{"formula": "CoIr6Al", "sg": "P4/mmm", "xc": "PBEsol+DMFT", "largest persistent d-electron local moment in the paramagnet [μ_B]": 0.408, "maximum instantaneous local moment of a d shell [μ_B]": 1.546, "quasiparticle mass renormalisation": 1.219}
{"formula": "GaNi₈", "sg": "I4/mmm", "xc": "PBEsol+DMFT", "largest persistent d-electron local moment in the paramagnet [μ_B]": 0.244, "maximum instantaneous local moment of a d shell [μ_B]": 1.030, "quasiparticle mass renormalisation": 2.019}